thermal ALD of Ni on Ni(111) using nickelocene followed by CH3OH, doses: 10 Pa for 2 s then 100 Pa for 10 s, with 5 s purges
functional: a mean-field microkinetic model on optB88-vdW//rev-vdW-DF2 (worse than guessing on published processes)
remark: this model missed its lab check; the model has no sink for the precursor's carbon, so any that stays limits growth; no growth of Ni, with solid C favoured; that may be false, as this functional puts deposition too far uphill
net Ni growth per cycle (100 °C): 0.00 atoms/nm²
net Ni growth per cycle (200 °C): 0.00 atoms/nm²
net Ni growth per cycle (300 °C): 0.00 atoms/nm²
net Ni growth per cycle (400 °C): 0.00 atoms/nm²

thermal ALD of NiSi with an allylcyclopentadienylnickel half-cycle followed by a SiH3CH3 half-cycle on Ni/Si-terminated NiSi(010), axis setting b < a < c, doses: 10 Pa for 2 s then 100 Pa for 10 s, with 5 s purges
functional: a mean-field microkinetic model on RPBE//rev-vdW-DF2 (worse than guessing on published processes)
remark: this model missed its lab check; growth from the precursor alone may be false; the precursor already loosens a ligand as it lands; the model has no sink for the precursor's carbon, so any that stays limits growth; saturation is unsure, as dense layers rebuild the surface; self-limited growth, with solid C favoured
net Ni growth per cycle (200 °C): 0.47 atoms/nm²
net Si growth per cycle (200 °C): 0.50 atoms/nm²